| compound | space group | method | remark | mean distance from Li to its nearest neighbour [Å] |
|---|---|---|---|---|
| Pt2Li3AgH4 | C2 | PBEsol | doubtful | 2.125 |